Ba3GeO (Pnma) / r2SCAN / volume: 31 Å³ per atom
tetragonal LiAlS$_2$ (I4$_1$/amd) / r2SCAN / bulk modulus B: 64 GPa
rhombohedral Mn$_4$Si$_3$S (R3) / PBE / site magnetic moment (max.): 0.63 μB / μ_0M_s: 0.25 T / Fermi-level spin polarization magnitude: 97 % / energy advantage of parallel spin alignment over the best alternative arrangement: 0.0 meV per magnetic atom
tetragonal Gd$_2$YbTlN (P4/mmm) / r2SCAN / volume: 23 Å³ per atom
CsCl-type TbMg / PBE (remark: 4f levels left out) / theoretical bandgap: 0.0 eV
cubic Sm$_7$Ag$_{33}$In$_8$ (F$\bar{4}$3m) / r2SCAN / formation energy per atom: -0.2 eV/atom
tetragonal La$_2$FeReO$_8$ (I$\bar{4}$) / r2SCAN+U / total magnetic moment per atom: 0.0 Bohr magnetons per atom
rhombohedral K$_4$BeP$_2$ (R$\bar{3}$m) / HSEsol / formation energy per atom: -0.4 eV/atom
tetragonal TaWOs (I4mm) / r2SCAN / bulk modulus B: 306 GPa
LiAlTe2 (I-42d), start: r²SCAN / G₀W₀@r2SCAN / smallest vertical quasi-particle gap at the G₀W₀ level with an r²SCAN reference: 3.74 eV / E$_g$,dir − E$_g$ (G0W0 on r2SCAN): 0.00 eV
orthorhombic LiV$_2$O$_4$ (P2$_1$2$_1$2) / r2SCAN+U / site magnetic moment (max.): 1.41 μB / μ_0M_s: 0.54 T / Fermi-level spin polarization magnitude: 100 % / energy advantage of parallel spin alignment over the best alternative arrangement: 20.4 meV per magnetic atom
cubic Cs$_2$NiVF$_6$ (Fm$\bar{3}$m) / r2SCAN+U / total magnetic moment per atom: 0.5 Bohr magnetons per atom
rhombohedral ZrSbO$_3$F$_3$ (R3) / r2SCAN / theoretical minimum vertical gap between the valence and conduction bands: 4.30 eV
CaPtF4 (I4/mcm) / r2SCAN / formation energy per atom: -2.7 eV/atom
NiPtO2 (R-3m) / r2SCAN / site magnetic moment (max.): 1.12 μB / μ_0M_s: 0.29 T / Fermi-level spin polarization magnitude: 79 % / energy advantage of parallel spin alignment over the best alternative arrangement: 25 meV per magnetic atom
monoclinic NH4VHCl2 (P21/m, no. 11) / r2SCAN / volume: 12 Å³ per atom
trigonal HgNi$_2$Te$_3$ (P$\bar{3}$m1) / r2SCAN+rVV10 / shear modulus of elasticity: 24 GPa / Young's modulus: 63 GPa
orthorhombic Sc$_2$ZrNi$_4$Si$_4$ (Immm) / PBE / shear modulus of elasticity: 99 GPa / Young's modulus: 243 GPa
CaBiO2Br (Cmcm) / r2SCAN+rVV10 / theoretical minimum vertical gap between the valence and conduction bands: 4.16 eV
trigonal Li$_2$Mg$_3$Te$_4$ (P$\bar{3}$m1) / HSEsol / volume: 24 Å³ per atom
PmPd6Zn (Fm-3m) / r2SCAN / formation energy per atom: -0.5 eV/atom
trigonal MnBe$_2$C$_2$ (P$\bar{3}$m1) / r2SCAN / volume: 8 Å³ per atom
MgS (P63/mmc) / HSE06 / theoretical minimum vertical gap between the valence and conduction bands: 4.00 eV
orthorhombic Re$_2$CoNiSi$_2$ (Cmcm) / r2SCAN / total magnetic moment per atom: 0.0 Bohr magnetons per atom
alpha-BeO / BEEF-vdW / density ρ: 2.92 g/cm^3; vs observed: density 3.025 g/cm³ (wurtzite, single crystal)
orthorhombic LiNiRuO$_4$ (Imma) / r2SCAN+U / site magnetic moment (max.): 1.55 μB / μ_0M_s: 0.16 T / Fermi-level spin polarization magnitude: 100 % / energy advantage of parallel spin alignment over the best alternative arrangement: -116.1 meV per magnetic atom
triclinic LiCrB$_2$O$_5$ (P$\bar{1}$) / r2SCAN+U / theoretical minimum vertical gap between the valence and conduction bands: 3.44 eV
orthorhombic Na$_3$(BF$_4$)I$_2$ (Cmc2$_1$) / PBE / formation energy per atom: -2.2 eV/atom
orthorhombic Lu$_2$O$_2$S (Pnma) / r2SCAN / total magnetic moment per atom: 0.0 Bohr magnetons per atom
monoclinic SbBr$_3$Cl$_6$ (C2) / r2SCAN+D4 / theoretical bandgap: 1.6 eV
orthorhombic NaPbLaO$_4$ (Pmc2$_1$) / r2SCAN / formation energy per atom: -2.1 eV/atom
tetragonal YbNiBeSi$_2$ (I$\bar{4}$m2) / r2SCAN / total magnetic moment per atom: 0.0 Bohr magnetons per atom